{"compound": "monoclinic (P21/c) ZrO2 with Ce on 12.5% of the cation sites", "system": "clamped to the polar phase's (001) plane at 0% biaxial strain, in its own lowest orientation, one quasi-random Zr28Ce4O64 cell", "method": "r²SCAN+rVV10", "remark": "not checked against measurements", "energy relative to the polar orthorhombic Pca2_1 film [meV per formula unit]": -3.0}
{"compound": "antipolar orthorhombic (Pbca) ZrO₂ doped with 6.25 cat.% Ba, charge-compensated by oxygen vacancies on 3.12% of the O sites", "system": "coherent with the (111) plane of the polar phase at +2% biaxial strain, in its own most stable orientation, one SQS supercell (Zr₃₀Ba₂O₆₂)", "method": "r²SCAN+rVV10", "remark": "not checked against measurements; the polar phase is strongly distorted", "energy relative to the polar orthorhombic Pca2_1 film [meV per formula unit]": -5.9}
{"compound": "antipolar orthorhombic (Pbca) Hf₀.₅Zr₀.₅O₂ doped with 3.12 cat.% Zn, charge-compensated by oxygen vacancies on 1.56% of the O sites", "system": "coherent with the (111) plane of the polar phase at +2% biaxial strain, in its own most stable orientation, one SQS supercell (Zr₁₆Hf₁₅ZnO₆₃)", "method": "PBEsol", "remark": "not checked against measurements", "energy relative to the polar orthorhombic Pca2_1 film [meV per formula unit]": 2.7}
{"compound": "lanthanum-doped HfO₂ in the polar Pca2_1 phase, La on 12.5% of cation sites with compensating V_O on 3.12% of O sites", "system": "coherent with the (001) plane of the polar phase at -2% biaxial strain, in its own most stable orientation, one SQS supercell (Hf₂₈La₄O₆₂)", "method": "PBEsol", "remark": "not checked against measurements; the polar phase is strongly distorted", "energy relative to the polar orthorhombic Pca2_1 film [meV per formula unit]": -20.1}
{"compound": "polar orthorhombic (Pca21) ZrO2 with uncompensated vacancies on 1.56% of the O sites", "system": "clamped to the polar phase's (001) plane at +2% biaxial strain, in its own lowest orientation, Zr32O63 cell", "method": "r²SCAN", "remark": "not checked against measurements", "energy relative to the polar orthorhombic Pca2_1 film [meV per formula unit]": -9.2}
{"compound": "Y,Nb-codoped polar orthorhombic HfO₂ (Pca2₁) with 6.25% Y and 6.25% Nb on the cation sites", "system": "coherent with the (001) plane of the polar phase at 0% biaxial strain, in its own most stable orientation, one SQS supercell (Hf₂₈Y₂Nb₂O₆₄)", "method": "HSE06 on r²SCAN+rVV10 geometries", "remark": "not checked against measurements", "energy relative to the polar orthorhombic Pca2_1 film [meV per formula unit]": 0.0}
{"compound": "Ce-substituted HfO₂ (monoclinic, P21/c) with a Ce cation fraction of 6.25%", "system": "coherent with the (001) plane of the polar phase at +1% biaxial strain, in its own most stable orientation, one SQS supercell (Hf₃₀Ce₂O₆₄)", "method": "r²SCAN", "remark": "not checked against measurements", "energy relative to the polar orthorhombic Pca2_1 film [meV per formula unit]": -39.9}
{"compound": "monoclinic (P21/c) Hf0.5Zr0.5O2 with Ba on 6.25% of the cation sites and compensating vacancies on 3.12% of the O sites", "system": "clamped to the polar phase's (111) plane at +2% biaxial strain, in its own lowest orientation, one quasi-random Hf15Zr15Ba2O62 cell", "method": "PBEsol", "remark": "not checked against measurements; the polar phase is strongly distorted", "energy relative to the polar orthorhombic Pca2_1 film [meV per formula unit]": -7.7}
{"compound": "polar orthorhombic (Pca21) HfO2 with Ba on 6.25% of the cation sites and compensating vacancies on 3.12% of the O sites", "system": "clamped to the polar phase's (111) plane at 0% biaxial strain, in its own lowest orientation, one quasi-random Hf30Ba2O62 cell", "method": "r²SCAN", "remark": "not checked against measurements", "energy relative to the polar orthorhombic Pca2_1 film [meV per formula unit]": 0.0}
{"compound": "indium-doped HfO₂ in the polar Pca2_1 phase, In on 6.25% of cation sites with compensating V_O on 1.56% of O sites", "system": "coherent with the (111) plane of the polar phase at -2% biaxial strain, in its own most stable orientation, one SQS supercell (Hf₃₀In₂O₆₃)", "method": "LDA", "remark": "not checked against measurements", "energy relative to the polar orthorhombic Pca2_1 film [meV per formula unit]": -0.2}
{"compound": "calcium-doped Hf₀.₅Zr₀.₅O₂ in the polar Pca2_1 phase, Ca on 6.25% of cation sites with compensating V_O on 3.12% of O sites", "system": "coherent with the (001) plane of the polar phase at +2% biaxial strain, in its own most stable orientation, one SQS supercell (Hf₁₅Zr₁₅Ca₂O₆₂)", "method": "r²SCAN+rVV10", "remark": "not checked against measurements", "energy relative to the polar orthorhombic Pca2_1 film [meV per formula unit]": -18.1}
{"compound": "tetragonal (P42/nmc) Hf0.5Zr0.5O2 with Ga on 12.5% of the cation sites and compensating vacancies on 3.12% of the O sites", "system": "clamped to the polar phase's (111) plane at +2% biaxial strain, in its own lowest orientation, one quasi-random Hf14Zr14Ga4O62 cell", "method": "HSE06 on r²SCAN+rVV10 geometries", "remark": "the same calculation in r2SCAN+rVV10 missed its lab check; the polar phase is strongly distorted; the tetragonal cell is distorted, and is tetragonal only on average", "energy relative to the polar orthorhombic Pca2_1 film [meV per formula unit]": -23.7}
{"compound": "polar orthorhombic (Pca21) Hf0.5Zr0.5O2 with Ti on 12.5% of the cation sites", "system": "clamped to the polar phase's (111) plane at 0% biaxial strain, in its own lowest orientation, one quasi-random Hf14Zr14Ti4O64 cell", "method": "HSE06 on r²SCAN+rVV10 geometries", "remark": "not checked against measurements", "energy relative to the polar orthorhombic Pca2_1 film [meV per formula unit]": 0.0}
{"compound": "nitrogen-doped Hf₀.₅Zr₀.₅O₂, monoclinic P21/c polymorph, 3.12% anion-site substitution, 1.56% of O sites vacant as compensation", "system": "coherent with the (001) plane of the polar phase at -2% biaxial strain, in its own most stable orientation, one SQS supercell (Hf₁₆Zr₁₆O₆₁N₂)", "method": "LDA", "remark": "not checked against measurements", "energy relative to the polar orthorhombic Pca2_1 film [meV per formula unit]": -38.8}
{"compound": "polar orthorhombic (Pca21) Hf0.5Zr0.5O2", "system": "clamped to the polar phase's (101) plane at +1% biaxial strain, in its own lowest orientation, one quasi-random Hf16Zr16O64 cell", "method": "PBEsol", "remark": "not checked against measurements", "energy relative to the polar orthorhombic Pca2_1 film [meV per formula unit]": 0.1}
{"compound": "(Al, Ta) co-doped monoclinic HfO₂ (P21/c) with 6.25% Al and 6.25% Ta on the cation sites", "system": "coherent with the (001) plane of the polar phase at 0% biaxial strain, in its own most stable orientation, one SQS supercell (Hf₂₈Al₂Ta₂O₆₄)", "method": "LDA", "remark": "not checked against measurements", "energy relative to the polar orthorhombic Pca2_1 film [meV per formula unit]": -38.9}
{"compound": "tetragonal (P42/nmc) HfO2 with La on 6.25% of the cation sites and compensating vacancies on 1.56% of the O sites", "system": "clamped to the polar phase's (001) plane at -1% biaxial strain, in its own lowest orientation, one quasi-random Hf30La2O63 cell", "method": "LDA", "remark": "the same calculation in r2SCAN+rVV10 missed its lab check; the tetragonal cell is distorted, and is tetragonal only on average", "energy relative to the polar orthorhombic Pca2_1 film [meV per formula unit]": 25.2}
{"compound": "t-phase (P42/nmc) ZrO₂ with an uncompensated O-vacancy concentration of 3.12% of O sites", "system": "Zr₃₂O₆₂ supercell in its lowest-energy orientation, clamped to the -2% biaxially strained (111) plane of the polar phase", "method": "PBEsol", "remark": "the same calculation in r2SCAN+rVV10 missed its lab check", "energy relative to the polar orthorhombic Pca2_1 film [meV per formula unit]": 0.8}
{"compound": "vacancy-containing Hf₀.₅Zr₀.₅O₂, antipolar o-phase (Pbca), 3.12% of O lattice sites unoccupied without compensation", "system": "coherent with the (111) plane of the polar phase at +2% biaxial strain, in its own most stable orientation, one SQS supercell (Hf₁₆Zr₁₆O₆₂)", "method": "r²SCAN", "remark": "not checked against measurements", "energy relative to the polar orthorhombic Pca2_1 film [meV per formula unit]": -5.5}
{"compound": "antipolar orthorhombic (Pbca) HfO₂ doped with 6.25 cat.% Nd, charge-compensated by oxygen vacancies on 1.56% of the O sites", "system": "coherent with the (111) plane of the polar phase at 0% biaxial strain, in its own most stable orientation, one SQS supercell (Hf₃₀Nd₂O₆₃)", "method": "r²SCAN", "remark": "not checked against measurements", "energy relative to the polar orthorhombic Pca2_1 film [meV per formula unit]": -9.1}
{"compound": "t-ZrO₂:Mg (P42/nmc) with 6.25% Mg on the cation sublattice and 3.12% charge-compensating V_O on the O sublattice", "system": "coherent with the (001) plane of the polar phase at 0% biaxial strain, in its own most stable orientation, one SQS supercell (Zr₃₀Mg₂O₆₂)", "method": "r²SCAN", "remark": "the same calculation in r2SCAN+rVV10 missed its lab check; the polar phase is strongly distorted", "energy relative to the polar orthorhombic Pca2_1 film [meV per formula unit]": -3.7}
{"compound": "Y+Ta co-substituted HfO₂ with the tetragonal P42/nmc structure (cation-site fractions: 6.25% Y, 6.25% Ta)", "system": "coherent with the (001) plane of the polar phase at -2% biaxial strain, in its own most stable orientation, one SQS supercell (Hf₂₈Y₂Ta₂O₆₄)", "method": "r²SCAN+rVV10", "remark": "this method missed its lab check; the tetragonal cell is distorted, and is tetragonal only on average", "energy relative to the polar orthorhombic Pca2_1 film [meV per formula unit]": 41.2}
{"compound": "strontium-doped HfO₂ in the polar Pca2_1 phase, Sr on 6.25% of cation sites with compensating V_O on 3.12% of O sites", "system": "coherent with the (001) plane of the polar phase at -2% biaxial strain, in its own most stable orientation, one SQS supercell (Hf₃₀Sr₂O₆₂)", "method": "r²SCAN+rVV10", "remark": "not checked against measurements", "energy relative to the polar orthorhombic Pca2_1 film [meV per formula unit]": -24.0}
{"compound": "magnesium-doped Hf₀.₅Zr₀.₅O₂ in the polar Pca2_1 phase, Mg on 3.12% of cation sites with compensating V_O on 1.56% of O sites", "system": "coherent with the (001) plane of the polar phase at +1% biaxial strain, in its own most stable orientation, one SQS supercell (Zr₁₆Hf₁₅MgO₆₃)", "method": "r²SCAN+rVV10", "remark": "not checked against measurements", "energy relative to the polar orthorhombic Pca2_1 film [meV per formula unit]": -5.6}
{"compound": "antipolar o-HfO₂ (Pbca) with Sn substituted at 6.25% of the cation sites", "system": "coherent with the (001) plane of the polar phase at 0% biaxial strain, in its own most stable orientation, one SQS supercell (Hf₃₀Sn₂O₆₄)", "method": "HSE06 on r²SCAN+rVV10 geometries", "remark": "not checked against measurements", "energy relative to the polar orthorhombic Pca2_1 film [meV per formula unit]": -8.1}